Simulation summary

| Formula | Symmetry | Case | Theory | Remark | Result |
|---|---|---|---|---|---|
| RuCp2 adsorbed on bare amorphous HfO2 | - | coverage 0.84 per nm², intact | r2SCAN+rVV10 | one small patch, and a learned potential made the glass | net Bader charge on the adsorbate 0.08 e; vacuum level shift on adsorption -0.95 eV |
| anatase titania | - | N at the O position paired with Al at the Ti position, charge +1, spin 1/2, about Cs symmetry, nucleus: N with 1 O at 1.33 Å, 1 Al at 1.88 Å and 1 Ti at 1.95 Å, part of the defect and with the most spin | DD-PBE0 on HSE06 geometries | - | isotropic ¹⁴N hyperfine coupling a 21.5 MHz; axial ¹⁴N hyperfine coupling b (A∥ = a + 2b) 33.0 MHz; quadrupole coupling eQVzz/h of ¹⁴N -4.88 MHz; net spin on the atom (in its Voronoi cell) 0.622 electrons |
| amorphous In2O3 | - | In atom (bonded to 5 O; 3.99 Å from the defect) at an O vacancy with one H 2.5 Å away (charge -1; as H on metal; the missing O was bonded to 3 In; the metals nearest to the vacant site are In at 1.7 Å, In at 2.0 Å, In at 2.5 Å, In at 3.3 Å and In at 4.0 Å) | HSE06 on r2SCAN geometries | such values missed their lab check, which had only other elements; a learned potential made the glass; it may ionize in a larger cell; metals trap two of the electrons, and in HSE06 such forms are almost never as stable as charge +1 | quadrupole coupling C_Q of ¹¹⁵In 121 MHz |
| hexagonal gallium(III) nitride | - | Be in an interstitial position paired with Mn at the Ga position, charge +1, Cs symmetry, local vibrational mode: the 5th highest of 7, in a phonon gap | r²SCAN | - | share of the mode's kinetic energy (on the defect's Be) 0.50; share of the mode's kinetic energy (on an N 1.73 Å from the defect's Be) 0.17; share of the mode's kinetic energy (on an N 1.66 Å from the defect's Be, the higher in share of 2 such) 0.07; share of the mode's kinetic energy (on an N 1.66 Å from the defect's Be, the lower in share of 2 such) 0.05; share of the mode's kinetic energy (on a Ga 2.27 Å from the defect's Be) 0.04; share of the mode's kinetic energy (on a Ga 2.26 Å from the defect's Be) 0.04 |
| α-quartz silicon dioxide | - | H in an interstitial position paired with Ga at the Si position, energetically preferred configuration in each charge state | HSE06 | not checked against measurements | relaxation volume (charge 0) 11.5 Å³; slope of the formation energy with tensile biaxial strain in the (001) plane (charge 0) -53 meV/%; slope of the formation energy with tensile strain under uniaxial stress along [100] (charge 0, minimum over orientations) -44 meV/%; slope of the formation energy with tensile strain under uniaxial stress along [100] (charge 0, maximum over orientations) -6 meV/% |
| NH2/NH-terminated β-Si3N4(0001) (6.0 NH2/nm², 6.0 NH/nm²) | - | etch step (*N)2Si(OH)2 + HF(g) → (*N)SiF(OH)2 + *NH (HF breaking the Si-N back bond; once the site has reacted with 1 H2O; the site also has a dative bond to *NH2), 1.50 nm² surface cell | HSE06-D3(BJ)//r2SCAN+rVV10 | not checked against measurements; includes the relief of any strain from the step before; other bonds change too | reaction energy (from the separated reactants to the product) -1.72 eV |
| magnesia (MgO) | Fm-3m, cubic | O vacancy defect paired with N at the O position, charge 0, spin 1/2, about C2v symmetry, nucleus: O with 6 Mg at 2.09 to 2.14 Å, 2.09 Å from the atom with the most spin | r2SCAN on HSE06 geometries | in a test radical the isotropic part was over 25% off the all-electron value | isotropic ¹⁷O hyperfine coupling a -18.4 MHz; axial ¹⁷O hyperfine coupling b (A∥ = a + 2b) -3.58 MHz |
| amorphous In-Ga-Zn-O (In:Ga:Zn = 1:3:6) | - | sample 8, generated by quenching, no defect introduced | LAK ΔSCF on r2SCAN geometries | such values missed their lab check; a learned potential made the glass | change in the mean binding-energy difference O 1s less In 3d (relative to crystalline In2O3) 0.27 eV; change in the mean binding-energy difference O 1s less Ga 2p (relative to crystalline β-Ga2O3) -0.21 eV; change in the mean binding-energy difference O 1s less Zn 2p (relative to crystalline ZnO) -0.28 eV |
| amorphous In-Ga-Zn-O (In:Ga:Zn = 2:1:2) | - | O atom (of a hydroxyl; neighbours Ga at 1.99 Å (which has 4 O), In at 2.25 Å (5 O), In at 2.30 Å (6 O); H at 1.025 Å; 1.02 Å from the defect) at interstitial H (charge -1; as a hydroxyl; nearest metals In at 2.6 Å, In at 2.7 Å, Ga at 2.7 Å, In at 2.8 Å and In at 3.0 Å) | r2SCAN ΔSCF | a learned potential made the glass; it may ionize in a larger cell; metals trap two of the electrons, and in HSE06 such forms are almost never as stable as charge +1; includes a lasting rearrangement of the glass; without the cell's charged background, about 0.2 eV higher per unit of positive charge | core-level O 1s binding-energy shift (relative to its element's mean in the defect-free film) 1.22 eV |
| hexagonal La2O3(0001), originally bare, with an adsorbed HCl density of 3.3 nm⁻² | - | removal of one surface atom as H2O(g), 1.20 nm² surface cell | r2SCAN+rVV10 | not checked against measurements; a rebuilt layer, which a real surface needn't reach; an upper bound | removal energy (at the easiest site found, with any ligands taken from the surface) 1.41 eV |
| diamond cubic Si | Fd-3m | Sb on Si's site next to Sb on Si's site, net spin 0 μB at charge +2 and 1 μB at charge +1 | HISS | the pair isn't bound at some charges; depends on the cell's size; such values missed their lab check | emission width at 0 K (electron capture at charge +2) 0.04 eV; emission width at 0 K (hole capture at charge +1) 0.05 eV |
| adsorbate-free Au(111) surface | - | ordered monolayer of the amine C4H11N (R-NH2 → RNH2*, R = butyl), packing density 4.58 molecules/nm², 1 per supercell | r2SCAN+rVV10 on rev-vdW-DF2 geometries | this kind of calculation missed its lab check; such changes were mostly too negative; without the herringbone reconstruction | change in work function on coating -2.69 eV |
| CN on the Al-terminated (100) surface of NiAl | - | - | optB88-vdW//rev-vdW-DF2 | the same calculation in rev-vdW-DF2 missed its lab check | formation energy (against CH4(g), NH3(g) and H2(g)) 1.31 eV |
| amorphous La2Hf2O7 | - | reaction La-O + NH3 → La-NH2 + H-O of one molecule with one La-O bond, at one 2.55 Å bond picked as typical, with the attacked La bonded to 8 O, and the leaving O to 1 Hf and 3 La at angles of 90°, 102° and 103° to the bond, before the molecule comes | r2SCAN+rVV10 | a learned potential made the glass | Bader charge of the attacked La 2.15 e; Bader charge of the leaving O -1.34 e |
| niobium disilicide (NbSi2) | P6222, hexagonal | Ir diffusion by exchange with a vacancy, Nb-site substitutional–vacancy pair, vacancy also on the Nb site | optB86b-vdW on r2SCAN geometries | not checked against measurements | solute-vacancy binding energy (positive if they attract) 0.41 eV |
| PtAl2 | Fm-3m | fluorite-type structure, in uniaxial strain normal to (111), lateral lattice held | PBEsol | not checked against measurements | ideal strength in uniaxial strain (first peak of the true stress) 21.6 GPa; engineering tensile strain at the peak stress 21 % |